DFT results

A C atom (in a molecule with no bond to the surface; bonded to H, 2 C and Ru; one of 5 alike) of intact adsorbed (2,4-dimethylpentadienyl)(ethylcyclopentadienyl)ruthenium on amorphous SiO₂ surface at a coverage of 4.1 OH per nm² (adsorbate coverage of 0.69 per nm²) was studied in r²SCAN on r²SCAN+rVV10 geometries (remark: one small patch, and a learned potential made the glass; the surface is metastable, as it has a lower form), where its ground-state q_Bader(C) equals -0.05 e, its Bader atomic charge q(C) in the core-hole final state, hole charge counted equals -1.25 e, its Bader electron gain ΔN of the adsorbate in response to core ionization (overestimates the transferred charge) equals 0.06 and its difference between the highest and lowest initial-state C 1s shifts of like atoms equals 0.19 eV.